DFT results

compound, space group, case, functional, result
B2AsP, P-4m2, interstitial H, "the study of a defect (r²SCAN+rVV10, against HSE06's band edges)", "defect's formation energy in mid-gap, under the growth that favours it 3.00 eV"
tetragonal Ca3CdO4, #123, substitutional N impurity at the O site, "the study of a defect (r²SCAN+rVV10, against HSE06's band edges)", "defect's formation energy in mid-gap, under the growth that favours it 3.25 eV"
chalcopyrite In0.5Al0.5As, -, H interstitial defect, "the study of a defect (r²SCAN, against HSE06's band edges)", "defect's formation energy in mid-gap, under the growth that favours it 1.84 eV"
BeAl2O4, Fd-3m, interstitial Cl, "the study of a defect (r²SCAN, against HSE06's band edges)", "defect's formation energy in mid-gap, under the growth that favours it 9.89 eV; mid-gap cost of interstitial Cl from its element 8.69 eV"
hexagonal GaTe, P63/mmc, interstitial H, "the study of a defect (r²SCAN+rVV10, against HSE06's band edges)", "defect's formation energy in mid-gap, under the growth that favours it 1.52 eV"
monoclinic Se8S, #5, H interstitial defect, "the study of a defect (r²SCAN+rVV10, against HSE06's band edges)", "defect's formation energy in mid-gap, under the growth that favours it 1.67 eV"
β-AgI, P63mc, interstitial H, "the study of a defect (r²SCAN, against HSE06's band edges)", "defect's formation energy in mid-gap, under the growth that favours it 1.99 eV"
PdIn2I8, C2/m, interstitial H, "the study of a defect (r²SCAN+rVV10, against HSE06's band edges, with one trapped carrier's self-interaction removed)", "defect's formation energy in mid-gap, under the growth that favours it 1.29 eV"
tetragonal Li2Mg2SbAs, #122, H interstitial defect, "the study of a defect (r²SCAN+rVV10, against HSE06's band edges)", "defect's formation energy in mid-gap, under the growth that favours it 1.94 eV"
perovskite SrHfS3, #62, substitutional Na impurity at the Sr site, "the study of a defect (r²SCAN, against HSE06's band edges)", "defect's formation energy in mid-gap, under the growth that favours it 0.64 eV"
tetragonal ZnAl2GeN4, #121, substitutional Ni impurity at the Ge site, "the study of a defect (r²SCAN, against HSE06's band edges)", "defect's formation energy in mid-gap, under the growth that favours it 4.50 eV"
orthorhombic Cs4Mg3Cd3Te8, #23, substitutional Li impurity at the Mg site, "the study of a defect (r²SCAN+rVV10, against HSE06's band edges, with one trapped carrier's self-interaction removed)", "defect's formation energy in mid-gap, under the growth that favours it 0.01 eV"
orthorhombic Cs2PdTe2, #71, H interstitial defect, "the study of a defect (r²SCAN+rVV10, against HSE06's band edges, with one trapped carrier's self-interaction removed)", "defect's formation energy in mid-gap, under the growth that favours it 1.60 eV"
orthorhombic SrB5C2N2H3, #36, substitutional Be impurity at the B site, "the study of a defect (r²SCAN, against HSE06's band edges)", "defect's formation energy in mid-gap, under the growth that favours it 0.75 eV"
cubic PbMg15Te16, #217, H interstitial defect, "the study of a defect (r²SCAN, against HSE06's band edges)", "defect's formation energy in mid-gap, under the growth that favours it 1.40 eV"
trigonal Li2Ca2Sn2Te5, #164, H interstitial defect, "the study of a defect (r²SCAN, against HSE06's band edges)", "defect's formation energy in mid-gap, under the growth that favours it 1.65 eV"